Simulation summary

## stibnite diantimony trisulfide (No. 62), point defect Mo_i, with the pure elements as reservoirs
r²SCAN+rVV10 with HSE06 band edges results
remark: a lower state may be missing; not checked against measurements
formation energy with Fermi level in mid gap: 0.58 eV
most stable charge with Fermi level in mid gap: 3 e

## ordered Ga0.875Al0.125As (No. 216), point defect P_i, an ordered alloy, with the pure elements as reservoirs
r²SCAN with HSE06 band edges results
remark: a lower state may be missing; not checked against measurements
formation energy with Fermi level in mid gap: 3.40 eV
most stable charge with Fermi level in mid gap: 0.00 e

## ordered In0.25Al0.75As (No. 215), point defect Be_In, an ordered alloy, with the pure elements as reservoirs
rev-vdW-DF2 with HSE06 band edges results
remark: not checked against measurements
formation energy with Fermi level in mid gap: -0.16 eV
most stable charge with Fermi level in mid gap: -1 e

## ordered Mg0.5Zn0.5O (No. 26), point defect Fe_Mg, an ordered alloy, with the pure elements as reservoirs
rev-vdW-DF2 with HSE06 band edges results
remark: not checked against measurements
formation energy with Fermi level in mid gap: 2.60 eV
most stable charge with Fermi level in mid gap: 1 e